compound	symmetry	system	method	vacuum work function [eV]
MoSi2-type Hf2Cu	I4/mmm	(102) surface	r²SCAN	3.98